Task: estimate the LAK on r2SCAN geometries result for a Ga atom (bonded to 4 O; 3.18 Å from the defect) at an O vacancy holding one H (charge +1; as H on metal; the missing O was bonded to 1 Ga and 2 Zn; nearest metals Zn at 1.6 Å, Zn at 1.9 Å, Ga at 2.8 Å, Ga at 3.2 Å and Ga at 3.4 Å) in amorphous ternary oxide containing gallium and zinc in a mole ratio of 1 to 1 (remark: such values missed their lab check; a learned potential made the glass; includes a lasting rearrangement of the glass).
Answer: quadrupole interaction constant C_Q of the ⁷¹Ga nucleus 21.2 MHz